{"formula": "L12 CrPt3", "sg": "Pm-3m", "experiment": "saturation moment per atom 0.545 μB (Cu3Au type, 0 K, ordered state)", "xc": "r2SCAN+SOC", "net moment [μB per atom]": 0.75}
{"formula": "MoVSe4", "sg": "P-6m2", "xc": "LDA+SOC", "net moment [μB per atom]": 0.11}
{"formula": "MoSn2Se6", "sg": "C2/m", "xc": "rVV10", "net moment [μB per atom]": 0.07}
{"formula": "TbAgTe2", "sg": "P-42_1m", "case": "under 1 GPa pressure", "xc": "HSEsol", "net moment [μB per atom]": 0.00}
{"formula": "Nb2Mn", "sg": "I4/mcm", "xc": "r2SCAN+SOC", "net moment [μB per atom]": 0.48}
{"formula": "LiCo2GaSe4", "sg": "I-42m", "xc": "DFT (r2SCAN)", "net moment [μB per atom]": 0.00}
{"formula": "Gd2Si2O7", "sg": "C2/m", "case": "+1.5% biaxial strain in the (100) plane, other dimensions held", "xc": "DFT (r2SCAN)", "net moment [μB per atom]": 1.27}
{"formula": "Ti3Co2PtGe3", "sg": "R32", "xc": "DFT (PBEsol)", "net moment [μB per atom]": 0.06}